First-principles data

Within harmonic transition-state theory on r2SCAN+rVV10//rev-vdW-DF2, SiH3CH3* → CH3* + SiH3* on Si-terminated Mo3Si(110) with 3.0 CO nm⁻² preadsorbed (supercell area of 1.35 nm²) (remark: the same calculation in rev-vdW-DF2 missed its lab check on clean surfaces' barriers) is found to have a log10 of the forward rate constant in s⁻¹ (200 °C) of 3.5, a log10 of the forward rate constant in s⁻¹ (300 °C) of 5.0, a log10 of the forward rate constant in s⁻¹ (400 °C) of 6.1, a log10 of the backward rate constant in s⁻¹ (300 °C, per site at unit coverages) of 5.1 and a log10 of the reaction probability per collision from the gas (300 °C, if the layer doesn't block it) of 0.0.
Within RPBE on rescaled r2SCAN geometries, interstitial I in Ni3Al (Pm-3m) (I takes a site of Al and pushes that atom out, under 1 bar each of HI and H2, if no compound forms) (remark: not checked against measurements; run without spin, though r2SCAN would give the crystal moments; the lowest interstitial has a host atom off its site, which may take a high barrier to reach; in the undisturbed crystal it would dissolve less, bind to vacancies much more strongly and perhaps move faster; the small cell strains the interstitial, raising its energy) is found to have a log10 of the solubility in I atoms per host atom (100 °C) of -87.3, a log10 of the solubility in I atoms per host atom (400 °C) of -50.1 and a log10 of the solubility in I atoms per host atom (800 °C) of -32.8.
A Zn atom (neighbours O at 1.94, 1.96 and 2.04 Å; nearest metal Ga at 2.55 Å; 1.87 Å from the defect) at an O vacancy holding one H (charge 0; as H on metal; the missing O was bonded to 1 In, 1 Ga and 2 Zn; nearest metals Zn at 1.9 Å, Ga at 1.9 Å, Zn at 2.4 Å, In at 2.4 Å and Ga at 2.6 Å) in a-In–Ga–Zn–O with cation ratio In:Ga:Zn = 3:2:1 was studied in LAK on r2SCAN geometries (remark: a learned potential made the glass; this form is never the stable one in HSE06), where its net s spin on the atom (in its PAW sphere) equals 0.043 electrons, its net p spin on the atom (in its PAW sphere) equals 0.057 electrons and its net d spin on the atom (in its PAW sphere) equals 0.022 electrons.
the surface dissociation step SiHI* + * → SiH* + I* on Co/Si-terminated CoSi2(110) was studied in optB88-vdW//rev-vdW-DF2 (remark: the same calculation in rev-vdW-DF2 missed its lab check), where its activation barrier from the adsorbed reactant equals 0.15 eV.